Computed values

According to LAK on r2SCAN geometries, a Ga atom (bonded to 5 O; 2.46 Å from the defect) at interstitial H (charge +1; as a hydroxyl; nearest metals Ga at 2.4 Å, Ga at 2.5 Å, Ga at 2.5 Å, Ga at 2.6 Å and Zn at 2.8 Å) in low-density a-InGaZnO$_{4}$ (ρ = 5.24 g/cm³) (remark: such values missed their lab check; a learned potential made the glass) has a ⁷¹Ga quadrupolar coupling constant C_Q of -13.0 MHz.